DFT results

With PBE0-D3(BJ)/SMD//B3LYP-D4, we obtain for the aqueous cleavage of the In-O bond of In(OH)2(H2O)-OIn(OH)2(H2O) (a cluster model of In2O3) by H2SO4 (3 further explicit waters, etchant at 1 mol/L, its parts already together, a path on which the metal first binds the new group) (remark: this method missed its lab check; includes the metal's uptake of water; the metal may hold too few waters; forms with a further bridge, which can be much lower, were left out) a Gibbs energy change ΔG for forming the prereaction complex from the separated reactants at 25 °C of -119.0 kJ/mol, a Gibbs free energy of the first transition state (In-O bond formation) relative to the separated reactants at 25 °C of -104.2 kJ/mol, a relative Gibbs energy of intermediate 1 (bond intact, new group other than H2O on the metal center, 25 °C, separated reactants = 0) of -140.6 kJ/mol, a free energy of the second transition state (2 hydrogen transfers) with respect to the isolated reactants at 25 °C of -104.5 kJ/mol, a ΔG of the second intermediate vs. separated reactants (bond intact, new ligand other than H2O on the metal, 25 °C) of -105.9 kJ/mol and a ΔG‡ for In-O bond cleavage via TS3 measured from the separated reactants at 25 °C of -91.0 kJ/mol.

Calculations on the aqueous cleavage of the Si-Si bond of SiH(OH)-SiH2 in the ring SiH(OH)(SiH2)3 (a cluster model of amorphous silicon) by OH⁻ (3 further explicit waters, etchant at 1 mol/L, associative path) with ωB97M-V/C-PCM//B3LYP-D4 (remark: this method missed its lab check) yield a Gibbs energy change ΔG for forming the prereaction complex from the separated reactants at 25 °C of -21.0 kJ/mol, a Gibbs free energy of the first transition state (Si-O bond formation) relative to the separated reactants at 25 °C of 24.9 kJ/mol, a Gibbs free energy at 25 °C of adduct intermediate Int1 referenced to the infinitely separated reactants of -15.3 kJ/mol, a free energy of the Si–Si cleavage transition state TS2 at 25 °C relative to the reactants at infinite separation of -12.2 kJ/mol, a ΔG of the second intermediate vs. separated reactants (bond broken, new group bound to the center, 25 °C) of -72.1 kJ/mol and a G_rel of the 3rd TS (2 H transfers, T = 25 °C, separated reactants as reference) of -53.6 kJ/mol.

With LC-ωPBE-D3(BJ)/SMD//B3LYP-D4, we obtain for acid hydrolysis of the Si–N bond in the silicon nitride cluster model Si(NH₂)₃-NHSiF₃ by H₃O⁺ in aqueous solution (3 further explicit waters, etchant at 1 mol/L, associative path) (remark: this method missed its lab check) a Gibbs energy change ΔG for forming the prereaction complex from the separated reactants at 25 °C of -18.4 kJ/mol, a Gibbs free energy at 25 °C of adduct intermediate Int1 referenced to the infinitely separated reactants of -24.7 kJ/mol, a free energy of the second transition state (3 hydrogen transfers) with respect to the isolated reactants at 25 °C of -9.0 kJ/mol, a ΔG of the second intermediate vs. separated reactants (adduct, 25 °C) of -70.4 kJ/mol, a G(TS3, Si-O forming) − G(separated reactants) at 25 °C of -20.8 kJ/mol and a Gibbs free energy of the third intermediate (adduct) relative to the separated reactants at 25 °C of -36.8 kJ/mol.

With ωB97M-V/C-PCM//B3LYP-D4, we obtain for the aqueous cleavage of the Ge-H bond of Ge(SiH3)2F-H (a cluster model of SiGe) by water (3 further explicit waters, in pure water, associative path) (remark: this method missed its lab check) a Gibbs energy change ΔG for forming the prereaction complex from the separated reactants at 25 °C of 17.4 kJ/mol, a Gibbs energy of the addition intermediate at 25 °C measured from the isolated reactants of 14.1 kJ/mol, a ΔG‡ of TS2 measured from the separated reactants at 25 °C (Ge–H scission and 4 H transfers) of 144.7 kJ/mol and a product-complex free energy at 25 °C, referenced to the free reactants of 4.8 kJ/mol.

With ωB97M-V/C-PCM//B3LYP-D4, we obtain for Si–N bond cleavage in Si(NH₂)₃-N(CH₃)₂ (a cluster model of SiCN) by HF together with H₃O⁺ in aqueous solution (3 further explicit waters, etchant at 1 mol/L, its parts already together, associative path) (remark: this method missed its lab check) a Gibbs energy change ΔG for forming the prereaction complex from the separated reactants at 25 °C of -60.3 kJ/mol, a Gibbs free energy of the first transition state (Si-F bond formation) relative to the separated reactants at 25 °C of -52.1 kJ/mol, a Gibbs energy of the addition intermediate at 25 °C measured from the isolated reactants of -138.2 kJ/mol, a free energy of the second transition state (Si–N bond breaking) relative to the isolated reactants at 25 °C of -100.8 kJ/mol and a product-complex free energy at 25 °C, referenced to the free reactants of -227.0 kJ/mol.

With r2SCAN-D4/SMD//B3LYP-D4, we obtain for the aqueous cleavage of the Si-Si bond of Si(OH)3-SiH3 (a cluster model of silicon) by HCl (3 further explicit waters, etchant at 1 mol/L, its parts already together, direct path with no adduct) (remark: this method missed its lab check) a Gibbs energy change ΔG for forming the prereaction complex from the separated reactants at 25 °C of 12.0 kJ/mol, a Gibbs free energy of the transition state (Si–Cl formation, Si–Si cleavage and 2 H transfers) relative to the separated reactants at 25 °C of 125.2 kJ/mol and a product-complex free energy at 25 °C, referenced to the free reactants of -60.6 kJ/mol.

With ωB97M-V/C-PCM//B3LYP-D4, we obtain for the aqueous cleavage of the Ga-O bond of Ga(OH)2(H2O)-OSn(OH)3 (a cluster model of an oxide of In, Ga, Zn or Sn, such as IGZO or ITO) by OH⁻ (3 further explicit waters, etchant at 1 mol/L, hydrolysis) (remark: this method missed its lab check; includes the metal's uptake of water; the metal may hold too few waters; forms with a further bridge, which can be much lower, were left out) a Gibbs energy change ΔG for forming the prereaction complex from the separated reactants at 25 °C of -139.8 kJ/mol, a Gibbs free energy of activation for Ga–O bond cleavage at 25 °C relative to the separated reactants of -112.2 kJ/mol and a product-complex free energy at 25 °C, referenced to the free reactants of -109.9 kJ/mol.

With PBE0-D3(BJ)/SMD//B3LYP-D4, we obtain for hydrolysis of the Zr–N bond by liquid water in the Zr(OH)₃-NHZr(OH)₃ cluster model of an oxidized zirconium nitride surface (3 further explicit waters, in pure water, hydrolysis) (remark: this method missed its lab check; includes the metal's uptake of water; the metal may hold too few waters; forms with a further bridge, which can be much lower, were left out) a Gibbs energy change ΔG for forming the prereaction complex from the separated reactants at 25 °C of -113.9 kJ/mol and a product-complex free energy at 25 °C, referenced to the free reactants of -163.5 kJ/mol.

With LC-ωPBE-D3(BJ)/SMD//B3LYP-D4, we obtain for B–O scission by aqueous F⁻ in borosilicate glass modeled as the B(OH)F–OSi(OH)₃ cluster (3 further explicit waters, etchant at 1 mol/L, associative path) (remark: this method missed its lab check) a Gibbs energy change ΔG for forming the prereaction complex from the separated reactants at 25 °C of -3.3 kJ/mol, a Gibbs free energy of the first transition state (B-F bond formation) relative to the separated reactants at 25 °C of 18.0 kJ/mol, a Gibbs energy of the addition intermediate at 25 °C measured from the isolated reactants of -27.8 kJ/mol and a product-complex free energy at 25 °C, referenced to the free reactants of -19.7 kJ/mol.

With ωB97M-V/C-PCM//B3LYP-D4, we obtain for the aqueous oxidation of the Si-Si bond of SiF2-Si on an edge of a ten-atom cage cut from silicon and capped with H, as on a (100) face (a cluster model of silicon) by peracetic acid (3 further explicit waters, etchant at 1 mol/L, multistep oxidation) (remark: this method missed its lab check) a Gibbs energy change ΔG for forming the prereaction complex from the separated reactants at 25 °C of 32.2 kJ/mol, a Gibbs free energy of the first transition state (Si-O bond formation and H transfer) relative to the separated reactants at 25 °C of 43.2 kJ/mol, a Gibbs energy of the addition intermediate at 25 °C measured from the isolated reactants of 46.4 kJ/mol, a second transition-state free energy at 25 °C for silicon–oxygen bond formation with hydrogen transfer and cleavage of the Si–Si and O–O bonds, referenced to infinitely separated reactants of 71.5 kJ/mol and a product-complex free energy at 25 °C, referenced to the free reactants of -495.4 kJ/mol.

With ωB97M-V/C-PCM//B3LYP-D4, we obtain for the aqueous cleavage of the Si-O bond of Si(OH)2-O in the ring Si(OH)2O(Si(OH)2O)3 (a cluster model of SiO2) by H3PO4 (3 further explicit waters, etchant at 1 mol/L, associative path) (remark: this method missed its lab check) a Gibbs energy change ΔG for forming the prereaction complex from the separated reactants at 25 °C of -11.5 kJ/mol, a Gibbs free energy of the first transition state (Si-O bond formation) relative to the separated reactants at 25 °C of 45.8 kJ/mol, a Gibbs energy of the addition intermediate at 25 °C measured from the isolated reactants of 41.9 kJ/mol, a free-energy change from the separated reactants to the second transition state (Si–O bond scission accompanied by hydrogen transfer) at 25 °C of 52.8 kJ/mol and a product-complex free energy at 25 °C, referenced to the free reactants of 11.2 kJ/mol.

Calculations on the In–O bond-breaking reaction between OH⁻ and In(OH)₂(H₂O)-OSi(OH)₃ (indium silicate in the cluster approximation) under aqueous conditions (3 further explicit waters, etchant at 1 mol/L, hydrolysis) with PBE0-D3(BJ)/SMD//B3LYP-D4 (remark: this method missed its lab check; includes the metal's uptake of water; the metal may hold too few waters; forms with a further bridge, which can be much lower, were left out) yield a Gibbs energy change ΔG for forming the prereaction complex from the separated reactants at 25 °C of -54.9 kJ/mol, a Gibbs free energy of activation for In–O bond cleavage at 25 °C relative to the separated reactants of -35.8 kJ/mol and a product-complex free energy at 25 °C, referenced to the free reactants of -45.2 kJ/mol.

Calculations on the aqueous-phase reaction of HF₂⁻ and NH₄⁺ with the silicon cluster model SiH₂(SiH₃)-SiH₃ that breaks the Si–Si bond (3 further explicit waters, etchant at 1 mol/L, its parts already together, associative path) with r2SCAN-D4/SMD//B3LYP-D4 (remark: this method missed its lab check) yield a Gibbs energy change ΔG for forming the prereaction complex from the separated reactants at 25 °C of 28.1 kJ/mol, a free energy of TS1 with respect to the isolated reactants at 25 °C (Si–F formation with 2 H transfers) of 72.9 kJ/mol, a Gibbs energy of the addition intermediate at 25 °C measured from the isolated reactants of 65.7 kJ/mol, a G(TS2) − G(separated reactants) for Si–Si cleavage with H transfer at 25 °C of 106.5 kJ/mol and a product-complex free energy at 25 °C, referenced to the free reactants of -44.0 kJ/mol.

With r2SCAN-D4/SMD//B3LYP-D4, we obtain for the aqueous Ge(GeH₃)F₂-H + HF₂⁻ reaction (Ge–H scission in a cluster model of Ge) (3 further explicit waters, etchant at 1 mol/L, associative path) (remark: this method missed its lab check) a Gibbs energy change ΔG for forming the prereaction complex from the separated reactants at 25 °C of 19.3 kJ/mol, a Gibbs free energy at 25 °C of adduct intermediate Int1 referenced to the infinitely separated reactants of 4.1 kJ/mol, a ΔG of the second intermediate vs. separated reactants (adduct, 25 °C) of 47.8 kJ/mol, a Gibbs energy of the third transition state relative to the separated reactants (Ge-H breaks and H transfer, 25 °C) of 75.0 kJ/mol and a product-complex free energy at 25 °C, referenced to the free reactants of -38.2 kJ/mol.

Calculations on hydrolysis of the Si–Ge bond in the SiGe cluster model Si(SiH₃)₂(OH)-GeH₃ by H2O in aqueous solution (3 further explicit waters, in pure water, direct path with no adduct) with LC-ωPBE-D3(BJ)/SMD//B3LYP-D4 (remark: this method missed its lab check) yield a Gibbs energy change ΔG for forming the prereaction complex from the separated reactants at 25 °C of 9.9 kJ/mol, a Gibbs free energy change from the separated reactants to the bond-cleaved intermediate bearing a new group on the central atom at 25 °C of 91.4 kJ/mol and a product-complex free energy at 25 °C, referenced to the free reactants of -55.1 kJ/mol.

Calculations on the aqueous cleavage of the Si-N bond of Si(NHSiH3)F2-NHSiH3 (a cluster model of silicon nitride) by water (helped by H3PO4) (3 further explicit waters, etchant at 1 mol/L, associative path) with ωB97M-V/SMD//B3LYP-D4 (remark: this method missed its lab check) yield a Gibbs energy change ΔG for forming the prereaction complex from the separated reactants at 25 °C of 29.1 kJ/mol, a Gibbs free energy of the first transition state (Si-O bond formation) relative to the separated reactants at 25 °C of 33.6 kJ/mol, a Gibbs free energy at 25 °C of adduct intermediate Int1 referenced to the infinitely separated reactants of 29.5 kJ/mol, a free energy of the second transition state (2 hydrogen transfers) with respect to the isolated reactants at 25 °C of 32.2 kJ/mol, a ΔG of the second intermediate vs. separated reactants (adduct, 25 °C) of 0.1 kJ/mol and a Gibbs free energy of TS3 (H transfer) relative to the separated reactants at 25 °C of 39.4 kJ/mol.

Calculations on the aqueous-phase attack of the HF₂⁻ ion that cleaves the Si–N bond of Si(NHSiH₃)₂(OH)-NHSiH₃ (a cluster representing silicon nitride) (3 further explicit waters, etchant at 1 mol/L, associative path) with ωB97M-V/C-PCM//B3LYP-D4 (remark: this method missed its lab check) yield a Gibbs energy change ΔG for forming the prereaction complex from the separated reactants at 25 °C of 20.5 kJ/mol, a Gibbs free energy of the first transition state (Si-F bond formation) relative to the separated reactants at 25 °C of 60.6 kJ/mol, a Gibbs free energy at 25 °C of adduct intermediate Int1 referenced to the infinitely separated reactants of 27.3 kJ/mol, a free energy of the second transition state (2 hydrogen transfers) with respect to the isolated reactants at 25 °C of 54.8 kJ/mol, a ΔG of the second intermediate vs. separated reactants (adduct, 25 °C) of 7.1 kJ/mol and a ΔG‡ for Si-N bond cleavage via TS3 measured from the separated reactants at 25 °C of 12.0 kJ/mol.

Calculations on the aqueous cleavage of the Si-Ge bond of Si(OSiH3)(GeH3)2-GeH3 (a cluster model of SiGe under its native oxide) by F⁻ (3 further explicit waters, etchant at 1 mol/L, associative path) with ωB97M-V/SMD//B3LYP-D4 (remark: this method missed its lab check) yield a Gibbs energy change ΔG for forming the prereaction complex from the separated reactants at 25 °C of 36.2 kJ/mol, a Gibbs free energy of the first transition state (Si-F bond formation) relative to the separated reactants at 25 °C of 64.5 kJ/mol, a Gibbs free energy at 25 °C of adduct intermediate Int1 referenced to the infinitely separated reactants of 36.5 kJ/mol, a ΔG of the second intermediate vs. separated reactants (bond broken, new group bound to the center, 25 °C) of 35.8 kJ/mol, a G(TS3) − ΣG(isolated reactants) for Si–O bond making with H transfer at 25 °C of 59.4 kJ/mol and a product-complex free energy at 25 °C, referenced to the free reactants of -48.5 kJ/mol.

With ωB97M-V/SMD//B3LYP-D4, we obtain for Si–O bond scission in Si(OSiH₃)(OH)₂-OSiH₃, a molecular model of SiO₂, via acidic hydrolysis with H₃O⁺ in water (3 further explicit waters, etchant at 1 mol/L, associative path) (remark: this method missed its lab check; probably too high, as the hydronium must stay beside the bond) a Gibbs energy change ΔG for forming the prereaction complex from the separated reactants at 25 °C of 32.4 kJ/mol, a Gibbs free energy of the first transition state (Si-O bond formation) relative to the separated reactants at 25 °C of 81.6 kJ/mol, a Gibbs free energy at 25 °C of adduct intermediate Int1 referenced to the infinitely separated reactants of 81.1 kJ/mol, a Gibbs energy ΔG of transition state 2 (transfer of hydrogen) relative to the infinitely separated reactants at 25 °C of 86.8 kJ/mol, a ΔG of the second intermediate vs. separated reactants (adduct, 25 °C) of 77.7 kJ/mol and a Gibbs energy of the third activated complex (breaking of the Si-O bond and transfer of H) minus that of the separated reactants at 25 °C of 85.9 kJ/mol.

Calculations on the aqueous cleavage of the Hf-O bond of Hf(OH)3-OHf(OH)3 (a cluster model of HfO2) by acid hydrolysis with H3O⁺ (1 further explicit water, etchant at 1 mol/L, hydrolysis) with r2SCAN-D4/SMD//B3LYP-D4 (remark: this method missed its lab check; includes the metal's uptake of water; the metal may hold too few waters; with so few waters the separated reactants lie too high, so the etchant seems too reactive; forms with a further bridge, which can be much lower, were left out) yield a Gibbs energy change ΔG for forming the prereaction complex from the separated reactants at 25 °C of -77.6 kJ/mol, a Gibbs free energy of activation for Hf–O bond cleavage at 25 °C relative to the separated reactants of -21.7 kJ/mol and a product-complex free energy at 25 °C, referenced to the free reactants of -25.7 kJ/mol.

Calculations on the HF-assisted H₂O₂ oxidation of the Si-Si bond of the Si model cluster SiH(SiH₃)₂-SiH₃ in aqueous solution (3 further explicit waters, etchant at 1 mol/L, its parts already together, multistep oxidation) with ωB97M-V/SMD//B3LYP-D4 (remark: this method missed its lab check) yield a Gibbs energy change ΔG for forming the prereaction complex from the separated reactants at 25 °C of 30.1 kJ/mol, a free energy of TS1 with respect to the isolated reactants at 25 °C (Si–O formation with 4 H transfers) of 110.4 kJ/mol, a G_rel (intermediate, scissile bond intact, 25 °C, zero at separated reactants) of 104.8 kJ/mol, a Gibbs free energy of TS2 (Si–O bond formation, Si–Si and O–O bond cleavage, 2 H transfers) relative to the separated reactants at 25 °C of 124.2 kJ/mol and a product-complex free energy at 25 °C, referenced to the free reactants of -456.5 kJ/mol.

Calculations on the aqueous cleavage of the Si-Si bond of SiH2(OH)-Si(SiH3)3 (a cluster model of silicon) by HF (3 further explicit waters, etchant at 1 mol/L, associative path) with PBE0-D3(BJ)/SMD//B3LYP-D4 (remark: this method missed its lab check) yield a Gibbs energy change ΔG for forming the prereaction complex from the separated reactants at 25 °C of 12.0 kJ/mol, a free energy of TS1 with respect to the isolated reactants at 25 °C (Si–F formation with 2 H transfers) of 53.3 kJ/mol, a Gibbs free energy at 25 °C of adduct intermediate Int1 referenced to the infinitely separated reactants of 47.5 kJ/mol, a ΔG of the second intermediate vs. separated reactants (bond broken, new group bound to the center, 25 °C) of 43.0 kJ/mol and a product-complex free energy at 25 °C, referenced to the free reactants of -63.9 kJ/mol.

Calculations on the aqueous cleavage of the Zn-O bond of Zn(OH)(H2O)2-OZn(OH)(H2O)2 (a cluster model of an oxide of In, Ga, Zn or Sn, such as IGZO or ITO) by two HF (3 further explicit waters, etchant at 1 mol/L, its parts already together, a path on which the metal first binds the new group) with ωB97M-V/C-PCM//B3LYP-D4 (remark: this method missed its lab check; includes the metal's uptake of water; the metal may hold too few waters; forms with a further bridge, which can be much lower, were left out) yield a Gibbs energy change ΔG for forming the prereaction complex from the separated reactants at 25 °C of -64.1 kJ/mol, a Gibbs free energy of the first transition state (Zn-F bond formation) relative to the separated reactants at 25 °C of -53.2 kJ/mol, a relative Gibbs energy of intermediate 1 (bond intact, new group other than H2O on the metal center, 25 °C, separated reactants = 0) of -67.9 kJ/mol, a Gibbs energy ΔG of transition state 2 (transfer of hydrogen) relative to the infinitely separated reactants at 25 °C of -36.6 kJ/mol, a ΔG of the second intermediate vs. separated reactants (bond intact, new ligand other than H2O on the metal, 25 °C) of -36.5 kJ/mol and a ΔG‡ for Zn-O bond cleavage via TS3 measured from the separated reactants at 25 °C of -38.4 kJ/mol.

With ωB97M-V/C-PCM//B3LYP-D4, we obtain for Ge–O bond cleavage in Ge(OH)₃-OGe(OH)₃ (a cluster model of GeO₂) by HF together with H₃O⁺ in aqueous solution (3 further explicit waters, etchant at 1 mol/L, its parts already together, associative path) (remark: this method missed its lab check) a Gibbs energy change ΔG for forming the prereaction complex from the separated reactants at 25 °C of 40.2 kJ/mol, a Gibbs free energy of the first transition state (Ge-F bond formation) relative to the separated reactants at 25 °C of 52.1 kJ/mol, a Gibbs free energy at 25 °C of adduct intermediate Int1 referenced to the infinitely separated reactants of 35.8 kJ/mol, a ΔG of the second intermediate vs. separated reactants (adduct, 25 °C) of 14.1 kJ/mol, a ΔG‡ for Ge-O bond cleavage via TS3 measured from the separated reactants at 25 °C of 25.9 kJ/mol and a product-complex free energy at 25 °C, referenced to the free reactants of 33.7 kJ/mol.